formula, space group, system, functional, remark, result
6R-TaS2, -, -, r2SCAN+D3(BJ)-ATM+SOC, -, density of states within about 0.2 eV of the Fermi level 0.514 states/eV per atom
HfTiSi2, Pmc21, -, RPBE, -, density of states within about 0.2 eV of the Fermi level 0.285 states/eV per atom
HfTa2C3, P-3m1, "(10-10) surface, 8.3 Å film", PBE, -, density of states within about 0.2 eV of the Fermi level 0.334 states/eV per atom
LaMgSi, I41md, -, PBEsol, -, density of states within about 0.2 eV of the Fermi level 0.814 states/eV per atom
β-BaZn2As2, -, -, PBE+D3(BJ), doubtful, density of states within about 0.2 eV of the Fermi level 0.049 states/eV per atom
B2 RuAl(110) surface, Pm-3m, 6.3 Å thick layer, PBE, -, density of states within about 0.2 eV of the Fermi level 0.908 states/eV per atom
TiSi2, -, "(001) film, about 11 Å thick, with Zr for the outermost Ti", PBEsol, -, density of states within about 0.2 eV of the Fermi level 0.468 states/eV per atom
GaBi(001) surface, P4/nmm, 14.1 Å thick layer, LDA, doubtful, density of states within about 0.2 eV of the Fermi level 0.302 states/eV per atom
hcp Ru, P63/mmc, "(0001) surface, 8.5 Å film", PBEsol, -, density of states within about 0.2 eV of the Fermi level 1.204 states/eV per atom
Mg3Sc, Pm-3m, -, PBEsol, -, density of states within about 0.2 eV of the Fermi level 0.902 states/eV per atom; mean Fermi velocity 4.342 10⁵ m/s
GeNiSi, -, "thin film exposing the (110) face, thickness of about 8 Å, with substitution of the outermost Si by Fe", PBE, -, density of states within about 0.2 eV of the Fermi level 0.563 states/eV per atom; spin polarisation near the Fermi level -18.43 %; largest spin moment on one atom 2.870 μB
LuThAl6(11-20) surface, P-6m2, 12.6 Å thick layer, r2SCAN+D3(BJ)-ATM, -, density of states within about 0.2 eV of the Fermi level 0.438 states/eV per atom